DFT results

We ran BEEF-vdW on Ta4N5 (I4/m) and found that its DOS near E<sub>F</sub> (about ±0.4 eV) is 0.200 states/eV per atom.
We ran r²SCAN on a neutral Co-on-Al antisite defect in Zr<sub>2</sub>Co<sub>2</sub>Al (P4/mbm) (30-atom cell) and found that its DOS near E<sub>F</sub> (about ±0.4 eV) is 0.728 states/eV per atom, its spin polarisation in the vicinity of the Fermi level is -11.35 %, its cell spin magnetic moment is 9.335 μB and its maximum site-projected spin moment is 1.617 μB.
When the neutral Co vacancy in CoCuSn<sub>2</sub> (P-6m2) (32-atom cell) is calculated with r²SCAN, the DOS near E<sub>F</sub> (about ±0.4 eV) is 0.632 states/eV per atom.
We ran optB88-vdW on Mo incorporated on the Fe sublattice (next to 4 Al and 10 Fe) in triiron aluminide (P4/mmm) (1 in 24) and found that its DOS near E<sub>F</sub> (about ±0.4 eV) is 1.106 states/eV per atom, its spin polarisation in the vicinity of the Fermi level is 10.76 %, its cell spin magnetic moment is 30.15 μB and its maximum site-projected spin moment is 2.082 μB.
We ran BEEF-vdW on a neutral Cu-on-Rh antisite defect in RhCu (I4<sub>1</sub>/amd) (32-atom cell) and found that its DOS near E<sub>F</sub> (about ±0.4 eV) is 1.147 states/eV per atom.
We ran GGA-PBEsol on Na incorporated on the Ca sublattice in CaRh<sub>2</sub>Ge<sub>2</sub> (I4/mmm) (1 in 5) and found that its DOS near E<sub>F</sub> (about ±0.4 eV) is 0.344 states/eV per atom.
We ran GGA-PBEsol on a neutral Al-on-Hf antisite defect (site 2 of 5) in MgHf<sub>12</sub>Al<sub>3</sub> (P4/mmm) (32-atom cell) and found that its DOS near E<sub>F</sub> (about ±0.4 eV) is 0.785 states/eV per atom.
We ran GGA-PBEsol on the neutral Bi vacancy in Sc<sub>5</sub>Si<sub>2</sub>Bi (Fmmm) (32-atom cell) and found that its DOS near E<sub>F</sub> (about ±0.4 eV) is 1.264 states/eV per atom.
When Ta incorporated on the Sc sublattice in ScTiNi (Pnma) (1 in 8) is calculated with GGA-PBEsol, the DOS near E<sub>F</sub> (about ±0.4 eV) is 0.870 states/eV per atom.
When EuCuOSe (P4/nmm) is calculated with r²SCAN, the DOS near E<sub>F</sub> (about ±0.4 eV) is 0.697 states/eV per atom, the spin polarisation in the vicinity of the Fermi level is 68.45 % and the maximum site-projected spin moment is 6.058 μB.
We ran LDA on W incorporated on the Al sublattice in B2 nickel monoaluminide (1 in 16) and found that its DOS near E<sub>F</sub> (about ±0.4 eV) is 0.522 states/eV per atom.
When Lu incorporated on the Ti sublattice in 1T-titanium diselenide (25% Lu) is calculated with GGA-PBEsol, the DOS near E<sub>F</sub> (about ±0.4 eV) is 0.295 states/eV per atom.
When ScPt<sub>2</sub>Ga<sub>7</sub> (Fmmm) is calculated with r2SCAN+rVV10, the DOS near E<sub>F</sub> (about ±0.4 eV) is 0.251 states/eV per atom.
We ran GGA-PBEsol on VAl<sub>5</sub> (P6<sub>3</sub>22) and found that its DOS near E<sub>F</sub> (about ±0.4 eV) is 0.629 states/eV per atom, its spin polarisation in the vicinity of the Fermi level is -10.25 %, its modulus of rigidity (Hill average) is 69.32 GPa, its aggregate Young's modulus Y (VRH) is 171.9 GPa, its elastic modulus C<sub>11</sub> is 188.8 GPa and its elastic modulus C<sub>12</sub> is 62.97 GPa.
We ran BEEF-vdW on Hf incorporated on the La sublattice (14-fold site) in La<sub>6</sub>RhTe<sub>2</sub> (P31m) (1 in 18) and found that its DOS near E<sub>F</sub> (about ±0.4 eV) is 1.185 states/eV per atom.
We ran vdW-DF-C09 on a neutral Pt vacancy (site 3 of 4) in VPt4SSe9 (P3m1) (45-atom cell) and found that its DOS near E<sub>F</sub> (about ±0.4 eV) is 0.457 states/eV per atom, its spin polarisation in the vicinity of the Fermi level is 34.14 %, its cell spin magnetic moment is 3.733 μB and its maximum site-projected spin moment is 1.597 μB.
We ran GGA-PBEsol on Pt<sub>3</sub>AuB<sub>4</sub> (C222) and found that its DOS near E<sub>F</sub> (about ±0.4 eV) is 0.289 states/eV per atom.
When La<sub>9</sub>ScSn<sub>2</sub> (P4/mmm) is calculated with GGA-PBEsol, the DOS near E<sub>F</sub> (about ±0.4 eV) is 1.280 states/eV per atom.
When CaY<sub>3</sub>Pt<sub>8</sub> (P3m1) is calculated with HSE, the DOS near E<sub>F</sub> (about ±0.4 eV) is 0.447 states/eV per atom.
We ran TM on CrFe<sub>3</sub>Sb<sub>4</sub> (P-3m1) and found that its DOS near E<sub>F</sub> (about ±0.4 eV) is 1.058 states/eV per atom, its spin polarisation in the vicinity of the Fermi level is -41.31 % and its maximum site-projected spin moment is 3.017 μB.
When Ga incorporated on the Si sublattice in Si<sub>4</sub>Sn<sub>3</sub>Ge (P-43m) (25% Ga) is calculated with LAK, the DOS near E<sub>F</sub> (about ±0.4 eV) is 0.335 states/eV per atom.
When VMnIr<sub>2</sub> (P4/mmm) is calculated with r2SCAN+rVV10 (remark: doubtful), the DOS near E<sub>F</sub> (about ±0.4 eV) is 0.813 states/eV per atom, the spin polarisation in the vicinity of the Fermi level is -37.13 % and the maximum site-projected spin moment is 3.207 μB.
We ran r2SCAN-L on SrSi<sub>6</sub> (Cmcm) and found that its DOS near E<sub>F</sub> (about ±0.4 eV) is 0.288 states/eV per atom.
We ran HSE on Ti<sub>2</sub>Mn<sub>3</sub>Si (P6<sub>3</sub>/mmc) and found that its DOS near E<sub>F</sub> (about ±0.4 eV) is 0.625 states/eV per atom.